Formula, Case, Method, Remark, Result
clean (100) surface of TiN, "Mo atom (in MoO2; bonded to 2 O, and to N of the surface) of the adsorbed product of the step MoO2Cl* → MoO2* + Cl* (earlier: MoO2Cl2 dissociates at its bond to Cl), coverage 0.86 per nm²", RPBE ΔSCF on r²SCAN+rVV10 geometries, not checked against measurements; the product may have lower forms; less sure for a transition metal in a compound, vacuum-referenced Mo 3d5/2 binding-energy shift (work function of the adsorbate-free surface added) vs. gas-phase MoO₂Cl₂ (Mo bonded to 2 O and 2 Cl) -7.99 eV
"ligand detachment on Al-terminated RuAl(100) (Al(N(CH₃)₃) → Al + N(CH₃)₃, all species adsorbed)", -, harmonic transition-state theory on rev-vdW-DF2, "this method missed its lab check on barriers; a lower minimum than the products' lies just after the saddle; only an estimate, as no saddle converged", "log10 of the reverse rate coefficient in s⁻¹ per surface site at 300 °C, for unit coverages of the reacting species 7.9"